First-principles data

With DFT (r2SCAN), we obtain for In$_{5}$P$_{4}$As (I$\bar{4}$, No. 82) an elastic stiffness c33 of 94.86 GPa, an elastic stiffness c44 of 44.31 GPa, a Poisson's ratio (Hill) of 0.285, a Vickers hardness (empirical model) of 5.012 GPa, a polycrystalline P-wave velocity of 4.753 km s⁻¹ and a polycrystalline transverse sound velocity of 2.607 km s⁻¹.

Calculations on NaAgF$_{2}$ (P3m1, No. 156) with DFT-PBE yield an E$_{f}$ of -1.84 eV per atom.

Calculations on La$_{2}$PtSiO$_{6}$ (R$\bar{3}$, No. 148) with DFT-PBEsol yield a DOS within ~0.2 eV of E$_{F}$ of 0.774 states/eV per atom.

With DFT-PBE, we obtain for Li$_{3}$PSeS$_{3}$ (Ama2, No. 40) a calculated energy gap of 2.43 eV.